Simulation summary

HSE06 hybrid DFT predicts that Ti5NbN6 in P-3m1 has an average DOS within approximately ±0.4 eV of the Fermi level of 0.340 states/eV per atom. vdW-DF-cx predicts that Mo3TeS8 in R-3m has an average DOS within approximately ±0.4 eV of the Fermi level of 0.728 states/eV per atom, a spin polarization near E_F of 5.55 % and a maximum local spin moment of 0.415 μB. WC predicts that Zr3Nb5Pd2 in Amm2 has an average DOS within approximately ±0.4 eV of the Fermi level of 1.161 states/eV per atom. DFT (PBEsol) gives Ga4In2N2Sb3As in P1 an average DOS within approximately ±0.4 eV of the Fermi level of 0.085 states/eV per atom, a VRH shear modulus G of 34.90 GPa, an isotropic Young's modulus in the Voigt–Reuss–Hill (VRH) scheme of 89.95 GPa, a maximum zone-centre phonon frequency ω_max of the modelled cell of 590.8 cm^-1, an enthalpy of mixing ΔH_mix from the Imm2 end members Ga2InNSb2 and Ga2InNAs2 of 11.97 meV atom⁻¹ and a Poisson's ratio from the Hill-averaged bulk and shear moduli of 0.289. optPBE-vdW gives W3TiV2C6 in P3m1 an average DOS within approximately ±0.4 eV of the Fermi level of 0.520 states/eV per atom. DFT (PBEsol) predicts that lead diselenide in Fd-3m has an average DOS within approximately ±0.4 eV of the Fermi level of 0.735 states/eV per atom and a maximum zone-centre phonon frequency ω_max of the modelled cell of 140.9 cm^-1. DFT-LDA predicts that MoGaO4 in I41md has an average DOS within approximately ±0.4 eV of the Fermi level of 0.353 states/eV per atom, a spin polarization near E_F of 3.08 % and a maximum local spin moment of 0.196 μB. HSEsol+SOC predicts that Ba3Sc2ZrO9 in P-3m1 has an average DOS within approximately ±0.4 eV of the Fermi level of 0.552 states/eV per atom. DFT (PBEsol) predicts that Ga2Al3S8 in C2/m has an average DOS within approximately ±0.4 eV of the Fermi level of 0.269 states/eV per atom, a VRH shear modulus G of 38.22 GPa, an isotropic Young's modulus in the Voigt–Reuss–Hill (VRH) scheme of 98.95 GPa, a Poisson's ratio from the Hill-averaged bulk and shear moduli of 0.294, a polycrystalline longitudinal elastic wave velocity v_l of 6.283 km s⁻¹ and an aggregate shear-wave velocity V_S of 3.391 km s⁻¹. MS2 predicts that MgHgSe2 in P4/mmm has an average DOS within approximately ±0.4 eV of the Fermi level of 0.226 states/eV per atom. In the lab, CoFe (Pm-3m) shows an ordered moment of 2.9 μB (for Fe). DFT (PBEsol) gives alpha′-CoFe an average DOS within approximately ±0.4 eV of the Fermi level of 0.876 states/eV per atom, a spin polarization near E_F of -64.41 % and a maximum local spin moment of 2.725 μB. r2SCAN meta-GGA gives MnSnNi10 in C2/m an average DOS within approximately ±0.4 eV of the Fermi level of 0.858 states/eV per atom, a spin polarization near E_F of -52.64 % and a maximum local spin moment of 3.723 μB.